At the HISS level, a silicon dangling bond back-bonded to three carbon atoms near the interface of SiO₂ with the (112̄0) face of 4H-SiC (Δz = 0.8 Å into 4H-SiC from interface 2) (remark: one site in one model; the same calculation in HSE06 failed its lab check) shows an Et − Ev (+1/0), 4H-SiC of 1.98 eV and an Et − Ev (0/-1), 4H-SiC of 3.43 eV.